According to LDA, a slab model of the (10-10) surface of MnTiBa2Se6 (thickness ~12 Å, Te replacing the outermost Se atoms) has a magnetic moment of 0.27 μB per atom.
According to HISS, the (010) surface of Ga5Co6Hf in Cmmm (6.1 Å thick) has a magnetic moment of 0.85 μB per atom.
According to r²SCAN+D3(BJ)-ATM, RuVBaO6 in P312 (remark: not the ground state) has a magnetic moment of 0.33 μB per atom.
According to HSE03, HfTiCrN3 in P3m1 (remark: not the ground state) has a magnetic moment of 0.35 μB per atom.
According to HISS, FeSb2O6 in P42/mnm has a magnetic moment of 0.44 μB per atom.
According to rVV10, Ga2Mn2Se5 in P-3m1 (remark: not the ground state) has a magnetic moment of 1.05 μB per atom.
According to PBEsol, Mn3Hf2Ge in P6_3/mmc has a magnetic moment of 0.17 μB per atom.
According to BEEF-vdW, Co5Ru3 in Pmm2 has a magnetic moment of 0.88 μB per atom.
At the PBEsol level, the (010) surface of Al5Ni2Co2Ru in Amm2 (8.0 Å thick) shows a magnetic moment of 0.00 μB per atom.
At the PBEsol level, the (110) surface of CoRhHfSc in F-43m (8.9 Å thick) shows a magnetic moment of 0.00 μB per atom.
According to r2SCAN, Au5PdV2 in I4/mmm has a magnetic moment of 0.83 μB per atom.
According to LDA, a slab model of the (010) surface of Al4RhIr (around 7 Å in thickness, indices relative to the ordered structure's axes, outermost Al exchanged for Co) has a magnetic moment of 0.60 μB per atom.
According to DD-PBE0, NiSr2F6 in P-3m1 has a magnetic moment of 0.22 μB per atom.
According to HSE06, the (11-20) surface of CoW in R-3m (4.0 Å thick) has a magnetic moment of 0.88 μB per atom.
At the WC level, a slab model of the (10-10) surface of Al3NiTi2 (around 9 Å in thickness, indices relative to the ordered structure's axes, outermost Al exchanged for Pt) (remark: doubtful) shows a magnetic moment of 0.11 μB per atom.
According to HSE06, the (100) surface of Ni2PtFe in I-4m2 (3.6 Å thick) has a magnetic moment of 1.50 μB per atom.
At the r2SCAN level, Al10Ru5Mn in I4mm shows a magnetic moment of 0.17 μB per atom.
According to HSE06, CoNdAsO in P4/nmm has a magnetic moment of 0.91 μB per atom.
According to HISS, the (001) surface of Ir6MnTi5 in P2/m (13.2 Å thick) (remark: not the ground state) has a magnetic moment of 0.34 μB per atom.
According to r2SCAN, the (0001) surface of 1T-NiLi2O2 (4.9 Å thick) has a magnetic moment of 0.40 μB per atom.
At the r2SCAN level, the (110) surface of Co4TaTi5 in P4/mmm (4.2 Å thick) (remark: doubtful) shows a magnetic moment of 0.07 μB per atom.
According to r2SCAN, the (101) surface of Ga2Ir3Fe in P4/mmm (8.5 Å thick) has a magnetic moment of 0.71 μB per atom.
At the r²SCAN+rVV10 level, Ni6CoHf2 in C2/m shows a magnetic moment of 0.26 μB per atom.
At the HSE06 level, the (110) surface of Pt3Co in Pmmm (6.6 Å thick) shows a magnetic moment of 0.87 μB per atom.